Hf₂KSbO₆ (No. 160) was studied in r²SCAN, where its crystallographic density Dx equals 6.96 g/cm3 and its cohesive energy per atom equals 6.20 eV per atom. Within r2SCAN+rVV10, NaRbO (No. 194) is found to have a crystallographic density Dx of 3.73 g/cm3 and a cohesive energy per atom of 2.80 eV per atom. Within r²SCAN, ZrVO3(PO4) (P-3) is found to have a crystallographic density Dx of 2.73 g/cm3, an energy relative to the most stable decomposition products of 2 meV per atom and a cohesive energy per atom of 6.24 eV per atom. AgRbTe (No. 194) was studied in r2SCAN+rVV10, where its crystallographic density Dx equals 5.32 g/cm3, its energy relative to the most stable decomposition products equals -41 meV per atom and its cohesive energy per atom equals 2.91 eV per atom. dirhenium pentoxide (No. 65) was studied in r²SCAN, where its crystallographic density Dx equals 8.38 g/cm3, its energy relative to the most stable decomposition products equals 81 meV per atom and its density of states at the Fermi level equals 0.22 per eV per atom. Measurements on Re2O5 (tetragonal) find a density of 7 g/cm³. KAgF4 (I4/mcm) was studied in r2SCAN+rVV10, where its crystallographic density Dx equals 3.88 g/cm3, its energy relative to the most stable decomposition products equals -70 meV per atom and its cohesive energy per atom equals 3.22 eV per atom. In experiments on it, the density is 3.81 g/cm³ (KBrF4 type, powder, X-ray density). Zn₂CdNi₃ (No. 123) was studied in r²SCAN, where its crystallographic density Dx equals 9.22 g/cm3, its energy relative to the most stable decomposition products equals 35 meV per atom, its cohesive energy per atom equals 3.14 eV per atom and its density of states at the Fermi level equals 0.33 per eV per atom. Within r²SCAN, ordered Hg₀.₂₅Zn₀.₇₅ (No. 194) is found to have a crystallographic density Dx of 9.56 g/cm3, an energy relative to the most stable decomposition products of 88 meV per atom, a cohesive energy per atom of 1.13 eV per atom and a density of states at the Fermi level of 0.23 per eV per atom. Within r2SCAN+rVV10, Ba4AuHgSb2 (P4/mmm) is found to have a crystallographic density Dx of 7.00 g/cm3, an energy relative to the most stable decomposition products of 56 meV per atom, a cohesive energy per atom of 3.41 eV per atom and a density of states at the Fermi level of 0.71 per eV per atom. Hg₂SiSe₄ (No. 82) was studied in r2SCAN+rVV10, where its crystallographic density Dx equals 6.84 g/cm3 and its cohesive energy per atom equals 2.81 eV per atom. MnPtI6 (R-3) was studied in r2SCAN+U, where its crystallographic density Dx equals 6.12 g/cm3 and its energy relative to the most stable decomposition products equals 108 meV per atom. Within r²SCAN, BePd₂Ca₂ (No. 71) is found to have a crystallographic density Dx of 5.02 g/cm3, an energy relative to the most stable decomposition products of 6 meV per atom, a cohesive energy per atom of 3.81 eV per atom and a density of states at the Fermi level of 0.45 per eV per atom. Within r²SCAN, InLa₃C (No. 221) is found to have a crystallographic density Dx of 6.23 g/cm3, an energy relative to the most stable decomposition products of 5 meV per atom, a cohesive energy per atom of 4.82 eV per atom and a density of states at the Fermi level of 0.55 per eV per atom. Within r²SCAN, Th₂K₂P₃F (No. 160) is found to have a crystallographic density Dx of 4.77 g/cm3 and a cohesive energy per atom of 4.78 eV per atom. Within r²SCAN, Au₃SrGe (No. 129) is found to have a crystallographic density Dx of 11.27 g/cm3, an energy relative to the most stable decomposition products of -21 meV per atom, a cohesive energy per atom of 3.74 eV per atom and a density of states at the Fermi level of 0.43 per eV per atom. Within r²SCAN, Th₂GeON (No. 156) is found to have a crystallographic density Dx of 9.21 g/cm3, a cohesive energy per atom of 6.78 eV per atom and a density of states at the Fermi level of 0.411 per eV per atom. Within r²SCAN, BaPb2F6 (Immm) is found to have a crystallographic density Dx of 6.79 g/cm3, an energy relative to the most stable decomposition products of 4 meV per atom and a cohesive energy per atom of 4.53 eV per atom. Within r²SCAN, lithium aluminium oxide (No. 156) is found to have a crystallographic density Dx of 3.35 g/cm3. In the lab, LiAlO2 (γ, P41212) shows a density of 2.55 g/cm³. ZrCuNaS₃ (No. 63) was studied in r2SCAN+rVV10, where its crystallographic density Dx equals 3.96 g/cm3, its energy relative to the most stable decomposition products equals -18 meV per atom and its cohesive energy per atom equals 4.83 eV per atom. Within r2SCAN+rVV10, NbO₄Cl (No. 9) is found to have a crystallographic density Dx of 3.63 g/cm3, an energy relative to the most stable decomposition products of 219 meV per atom and a cohesive energy per atom of 4.79 eV per atom. Within r²SCAN, TlLi₂Sb (No. 225) is found to have a crystallographic density Dx of 6.45 g/cm3, an energy relative to the most stable decomposition products of 38 meV per atom and a cohesive energy per atom of 2.42 eV per atom. Within r2SCAN+rVV10, CrAcS₃ (No. 167) is found to have a crystallographic density Dx of 5.95 g/cm3, an energy relative to the most stable decomposition products of 51 meV per atom and a cohesive energy per atom of 5.15 eV per atom. Within r²SCAN, Cu₃Ca₂NaSb₃ (No. 62) is found to have a crystallographic density Dx of 5.58 g/cm3, an energy relative to the most stable decomposition products of 32 meV per atom, a cohesive energy per atom of 3.33 eV per atom and a density of states at the Fermi level of 0.31 per eV per atom. Li5SrIr2 (P4/mmm) was studied in r²SCAN, where its crystallographic density Dx equals 6.65 g/cm3, its energy relative to the most stable decomposition products equals 249 meV per atom, its cohesive energy per atom equals 2.94 eV per atom and its density of states at the Fermi level equals 0.39 per eV per atom.